Computed values

1. Cl-adsorbed diamond(100) (θ = 2.0 Cl/nm², clean starting surface: 2×1, symmetric dimers), removal of one surface atom as CCl2(g), 1.01 nm² cell: RPBE//r²SCAN+rVV10 (remark: not checked against measurements; an upper bound; its electronic state is in doubt; r2SCAN+rVV10's magnetism here may be an artefact) energy required for removal at the least strongly held site found, any ligands being taken from the surface 7.83 eV
2. initially bare Si0.5Ge0.5(100), with buckled dimers (p(2×2)), after adsorbing 3.3 O per nm², removal of one surface atom as GeO(g), 1.23 nm² cell: RPBE//r²SCAN+rVV10 (remark: not checked against measurements; a rebuilt layer, which a real surface needn't reach; an upper bound; one random arrangement of the alloy) energy required for removal at the least strongly held site found, any ligands being taken from the surface 3.33 eV
3. initially bare 4H-SiC(11-20) slab + 18.6 H nm⁻², removal of one surface atom as SiH4(g), 1.07 nm² cell: rev-vdW-DF2//r²SCAN+rVV10 (remark: not checked against measurements; a rebuilt layer, which a real surface needn't reach; an upper bound) energy required for removal at the least strongly held site found, any ligands being taken from the surface 3.12 eV
4. initially bare Cu(100), after adsorbing 7.9 F per nm², removal of one surface atom as CuF2(g), 1.01 nm² cell: RPBE//r²SCAN+rVV10 (remark: not checked against measurements; an upper bound) energy required for removal at the least strongly held site found, any ligands being taken from the surface 2.05 eV
5. Ge(111), with one H on each top Ge atom, after adsorbing 21.7 O per nm², removal of one surface atom as Ge(g), 1.25 nm² cell: rev-vdW-DF2//r²SCAN+rVV10 (remark: not checked against measurements; a rebuilt layer, which a real surface needn't reach; an upper bound) energy required for removal at the least strongly held site found, any ligands being taken from the surface 4.81 eV
6. Si(111), with one F on each top Si atom, after adsorbing 6.9 F per nm², removal of one surface atom as SiF3(g), 1.15 nm² cell: rev-vdW-DF2//r²SCAN+rVV10 (remark: not checked against measurements; a rebuilt layer, which a real surface needn't reach; an upper bound) energy required for removal at the least strongly held site found, any ligands being taken from the surface 2.48 eV
7. Br-adsorbed Nb(110) (θ = 9.8 Br/nm², initially adsorbate-free surface), removal of one surface atom as NbBr5(g), 0.92 nm² cell: RPBE//r²SCAN+rVV10 (remark: not checked against measurements; an upper bound) energy required for removal at the least strongly held site found, any ligands being taken from the surface 2.70 eV
8. initially clean α-Al2O3(0001) surface after adsorption of 7.3 HF molecules per nm², removal of one surface atom as H2O(g), 1.37 nm² cell: rev-vdW-DF2//r²SCAN+rVV10 (remark: not checked against measurements; a rebuilt layer, which a real surface needn't reach; an upper bound) energy required for removal at the least strongly held site found, any ligands being taken from the surface 1.85 eV
9. initially bare ZrN(100), after replacing 9.5 N per nm² by 2 O each, removal of one surface atom as Zr(g), 0.84 nm² cell: r²SCAN+rVV10 (remark: not checked against measurements; a rebuilt layer, which a real surface needn't reach; an upper bound; the slab may be too thin) energy required for removal at the least strongly held site found, any ligands being taken from the surface 8.07 eV